At the ωB97X-D3(BJ) level, the gas-phase ligand exchange PtH(CH3)2Cp + SiH4 → PtH2(CH3)Cp + SiH3CH3 shows a Pt-H distance (new bond in the first product) of 1.54 Å, a Pt-H Mayer bond order (new bond in the first product) of 0.88, a Hirshfeld charge on the Pt in the first product of 0.34 e, a Si-C distance (new bond in the second product) of 1.87 Å, a Si-C Mayer bond order (new bond in the second product) of 1.10 and a Hirshfeld charge on the Si in the second product of 0.31 e.
According to ωB97X-D3(BJ), the gas-phase ligand exchange Pt(MeCp)(CH3)3 + SiH(CH3)3 → PtH(MeCp)(CH3)2 + Si(CH3)4 has a Pt-H distance (new bond in the first product) of 1.54 Å, a Pt-H Mayer bond order (new bond in the first product) of 0.87, a Hirshfeld charge on the Pt in the first product of 0.41 e, a Si-C distance (new bond in the second product) of 1.88 Å, a Si-C Mayer bond order (new bond in the second product) of 1.12 and a Hirshfeld charge on the Si in the second product of 0.39 e.